Simulation summary

* Ni at the Σ9 (221)[1-10] symmetric tilt grain boundary in fcc Ag, substituting for Ag 2.5 Å from the boundary plane, one solute atom per 0.76 nm²: r²SCAN (remark: this method missed its lab check) segregation energy from a substitutional site in bulk Ag (negative if bound) 0.06 eV